DFT results

Q: What does optB88-vdW//rev-vdW-DF2 give for H2 adsorbed on the Ir(111) surface with 3.1 preadsorbed acetylacetonate ligands per nm² (1.61 nm² cell, acac: acetylacetonate) (remark: the layer has a lower arrangement that the search missed; the search may have missed a lower arrangement of the layer; a rough estimate, and no saddle)?
A: The energy to press the molecule through the layer, relative to the gas is 0.14 eV.

Q: What does RPBE//rev-vdW-DF2 give for Si2H6 adsorbed on the Si-terminated Mo3Si(110) surface pre-covered by 7.4 Br nm⁻² (1.35 nm² surface supercell) (remark: a rough estimate, and no saddle; the path's top lies elsewhere)?
A: The energy to press the molecule through the layer, relative to the gas is 2.06 eV.

Q: What does RPBE//rev-vdW-DF2 give for Al(CH3)3 adsorbed on Mo(110) precovered with 4.5 N(CH3)2 per nm² (1.12 nm² cell) (remark: a rough estimate, and no saddle)?
A: The energy to press the molecule through the layer, relative to the gas is 2.62 eV.

Task: estimate the RPBE//rev-vdW-DF2 result for SiH4 adsorbed on the Si-terminated TaSi2(10-12) surface pre-covered by 6.5 I nm⁻² (1.53 nm² surface supercell) (remark: the search may have missed a lower arrangement of the layer; a rough estimate, and no saddle; the path's top lies elsewhere).
Answer: energy to press the molecule through the layer, relative to the gas 2.50 eV

Q: What does optB88-vdW//rev-vdW-DF2 give for AlH(CH3)2 adsorbed on the Al-terminated (110) face of Al3Ta after preadsorption of 8.6 CH3O species per nm² (1.4 nm² surface supercell) (remark: the layer has a lower arrangement that the search missed; a rough estimate, and no saddle; the path's top lies elsewhere)?
A: The energy to press the molecule through the layer, relative to the gas is 0.64 eV.

Task: estimate the rev-vdW-DF2 result for Al(CH3CH(CH2)CH3)3 adsorbed on Al-terminated θ-CuAl2(001) precovered with 7.1 Cl per nm² (1.83 nm² cell) (remark: a rough estimate, and no saddle; the path's top lies elsewhere).
Answer: energy to press the molecule through the layer, relative to the gas 0.62 eV

Task: estimate the optB88-vdW//rev-vdW-DF2 result for Ru(CO)4 adsorbed on the Al-terminated (100) face of RuAl after preadsorption of 7.4 CO species per nm² (1.07 nm² surface supercell) (remark: a rough estimate, and no saddle).
Answer: energy to press the molecule through the layer, relative to the gas 0.16 eV

Q: What does optB88-vdW//rev-vdW-DF2 give for H2 adsorbed on Al/Rh-terminated RhAl(110) precovered with 8.9 CH3 per nm² (1.01 nm² cell) (remark: a rough estimate, and no saddle)?
A: The energy to press the molecule through the layer, relative to the gas is 0.46 eV.